First-principles data

[r2SCAN] ZrNbO4 (I4_1md, no. 109), (1 0 0) face, terminated by O over ZrNbO2: outer atoms move out from slab middle (O) = -0.08 Å
[r2SCAN] C15 EuRh2, (1 1 1) face, terminated by a half-occupied layer of Rh over Eu: outer atoms move out from slab middle (Rh) = -0.18 Å
[r2SCAN] Ti6NbZn5 (Cmmm), (010) surface, ending in Ti2Zn2 over Ti2NbZn: outer atoms move out from slab middle (Ti) = -0.14 Å
[r2SCAN] AlB2 (P6/mmm, no. 191), (0001) face, terminated by a half-occupied layer of Al over 2 B: outer atoms move out from slab middle (Al) = -0.11 Å
[r2SCAN] Cs2SrV4O12 (P4/mmm, no. 123), (0 0 1) face, terminated by a half-occupied layer of Cs2Sr over 4 O: outer atoms move out from slab middle (Sr) = -2.00 Å
[r2SCAN] Ba6In2O (Fm-3m, no. 225), (1 1 1) face, terminated by Ba3In over O: outer atoms move out from slab middle (Ba) = 0.03 Å, outer atoms move out from slab middle (In) = -0.40 Å
[r2SCAN+rVV10] CsAgBr2 (Cmcm), (010) surface, ending in Br over Cs: outer atoms move out from slab middle (Br) = 0.03 Å
[r2SCAN] CaAuAl4Ge2 (R-3m, no. 166), (0001) face, terminated by a half-occupied layer of Ca over Ge: outer atoms move out from slab middle (Ca) = -0.41 Å
[r2SCAN] Nb4CoSi (P4/mcc), (100) surface, ending in half a plane of Si over Nb: outer atoms move out from slab middle (Si) = -0.07 Å
[r2SCAN+rVV10] MnPt3O8 (R-3m), (0001) surface, ending in 4 O over MnPt3: outer atoms move out from slab middle (O) = 0.01 Å
[r2SCAN+rVV10] 1T-PtS2, (0001) face, terminated by S over Pt: outer atoms move out from slab middle (S) = 0.04 Å
[r2SCAN] Mg2VN3 (C2/c, no. 15), (1 1 1) face, terminated by N over Mg2VN2: outer atoms move out from slab middle (N) = 0.03 Å